DFT results

[DFT-PBEsol] RbCsAu₄P₂ [I-4m2] (remark: doubtful): mean high-frequency relative permittivity = 10.45, isotropically averaged refractive index n(λ → ∞) = 3.233
[DFT-PBEsol] BaAg2HfSe3S [P1] (remark: doubtful: the cells may differ in a second way, such as a distortion that only some of them made, so their differences needn't come from the stated change): mean high-frequency relative permittivity = 7.699
[DFT-PBEsol] K2AlTlTe4 [I-42m] (remark: doubtful): mean high-frequency relative permittivity = 8.986, isotropically averaged refractive index n(λ → ∞) = 2.998
[HLE16] CdAl₂Te₄ [P-42m]: mean high-frequency relative permittivity = 6.078, isotropically averaged refractive index n(λ → ∞) = 2.465
[DFT-PBEsol] RbCdIrI3BrCl2 [P1]: mean high-frequency relative permittivity = 4.180, isotropically averaged refractive index n(λ → ∞) = 2.044
[DFT (LDA)] CdGeTeO₆ [P312]: mean high-frequency relative permittivity = 4.108, isotropically averaged refractive index n(λ → ∞) = 2.027, Δn (ne − no) = -0.140
[DFT-PBEsol] potassium hexachloroplumbate(IV) (K₂PbCl₆) [P-3m1] (remark: doubtful): mean high-frequency relative permittivity = 3.362, isotropically averaged refractive index n(λ → ∞) = 1.834
[AK13] Ca2AlBiO6 [I4/m]: mean high-frequency relative permittivity = 4.076, isotropically averaged refractive index n(λ → ∞) = 2.019
[DFT-PBEsol] Zn₃Zr₂TiN₆ [P31m]: mean high-frequency relative permittivity = 9.703, isotropically averaged refractive index n(λ → ∞) = 3.115, Δn (ne − no) = -0.377
[DFT-PBEsol] K₃Ag₃P₂ [R-3m], keeping the K₃Ag₃As₂ lattice (remark: doubtful): mean high-frequency relative permittivity = 7.820, isotropically averaged refractive index n(λ → ∞) = 2.796
[r2SCAN+D3(BJ)] PtBr₂ClI [C2/m] (remark: doubtful): mean high-frequency relative permittivity = 9.807, isotropically averaged refractive index n(λ → ∞) = 3.132
[DFT-PBEsol] BaScAgS₂Se [Cmcm], at 2 GPa (remark: doubtful): mean high-frequency relative permittivity = 8.214, isotropically averaged refractive index n(λ → ∞) = 2.866